CuAg4Zn4 (I4/mmm) was studied in HSE06 hybrid DFT, where its volume equals 15.7 Å³/atom.

ZrHf2S (Cmcm) was studied in HSE06 hybrid DFT, where its volume equals 19.0 Å³/atom.

Within MACE-MPA-0 (machine-learned potential), RhCo3Al4 (P4/mmm) (+0.75% uniaxial deformation along [001]) is found to have a volume of 12.1 Å³/atom.

MgCd3S2Se2 (R3m) was studied in PET-MAD-S 1.6 (machine-learned potential), where its volume equals 20.9 Å³/atom.